First-principles data

At the DFT-HSE06 level, Co5SbTe2 (I4/mmm) (remark: doubtful: it includes the strain energy of another functional's geometry) shows a formation energy per atom of 0.27 eV/atom. According to DFT-PBEsol, BaMgPtGe2 (I-4m2) has a formation energy per atom of -0.63 eV/atom. According to DFT (LDA), Hf3LiAl2 (P4/mmm) has a formation energy per atom of -0.13 eV/atom. According to rVV10, Cd2Al2Se5 (P-3m1) has a formation energy per atom of -0.66 eV/atom.